| formula | case | functional | remark | result |
|---|---|---|---|---|
| Ge(100)-(2×1), with one Cl on each dimer atom | etch step H(g) → H (on its neighbour Ge), with the surface's Ge-Ge parted (the first reaction of H• near the Ge-Ge back bond of (*Ge)2(*GeCl)GeCl), 1.28 nm² cell | r2SCAN+rVV10 | the saddle may be that of another motion | zero-point correction to the activation barrier (from the adsorbed state) 0.00 eV; zero-point correction to the transition-state energy (relative to the separated reactants) 0.03 eV |
| amorphous form of InGaZnO4 | O atom (of those within 4 Å) whose 1s level changes most at interstitial H (charge -1) | LAK on r2SCAN geometries | such values missed their lab check; a learned potential made the glass; some sites aren't minima in HSE06; some sites include a lasting rearrangement of the glass; most sites probably have a lower form | size of the quadrupole coupling C_Q of ¹⁷O (mean over 63 sites) 3.34 MHz; size of the quadrupole coupling C_Q of ¹⁷O (lowest of 63 sites) 0.98 MHz; size of the quadrupole coupling C_Q of ¹⁷O (highest of 63 sites) 5.68 MHz; scatter (1σ) of the size of the quadrupole coupling C_Q of ¹⁷O (over 63 sites) 1.25 MHz; size of the quadrupole coupling C_Q of ¹⁷O (mean over the 3 sites where it's bonded to 2 Ga and 1 Zn) 4.96 MHz; size of the quadrupole coupling C_Q of ¹⁷O (mean over the 4 sites where it's bonded to 1 Ga and 2 Zn) 3.52 MHz |
| reaction RuOF4(g) + 2 N2H4(g) → Ru(s) + NHNH(g) + N2(g) + H2O(g) + 4 HF(g) | - | rev-vdW-DF2 | this method missed its lab check, putting depositions too far uphill | electronic reaction energy -3.59 eV; reaction free energy with each gas at 1 bar (200 °C) -6.57 eV; reaction free energy with each gas at 1 bar (300 °C) -7.12 eV; reaction free energy with each gas at 1 bar (400 °C) -7.68 eV |
| reaction acac* → CH3C(O)CHC(CH2)O* + H* on Al-terminated θ-CuAl2(001) | acac: acetylacetonate | harmonic transition-state theory on rev-vdW-DF2 | this method missed its lab check on barriers; the surface itself rearranges | log10 of the forward rate constant in s⁻¹ (200 °C) 2.3; log10 of the forward rate constant in s⁻¹ (300 °C) 4.1; log10 of the forward rate constant in s⁻¹ (400 °C) 5.3; log10 of the backward rate constant in s⁻¹ (300 °C, per site at unit coverages) 3.1 |